First-principles data

reaction Al(Me-amd)* → Al* + Me-amd* on Al/Cu-terminated η2-CuAl(001) (axes b < c < a), Me-amd: N,N'-dimethylacetamidinate by rev-vdW-DF2 (remark: the barrier may be far too high, as the path may not begin at the reactant's lowest pose; DFT didn't follow the whole path) -> aluminum-nitrogen distance in the activated complex (bond being broken) 2.77 Å, ν‡ (magnitude of the imaginary frequency, fixed slab) 65 cm⁻¹, net atomic Bader charges summed over the adsorbate in the transition state -0.51 e, change in forward activation energy on including zero-point energy 0.01 eV